Computed values

MnSiO3 clinopyroxene / PBE+U / lattice constant a: 9.711 Å / lattice constant b: 9.410 Å / lattice constant c: 5.434 Å / cell angle β: 101.73 degrees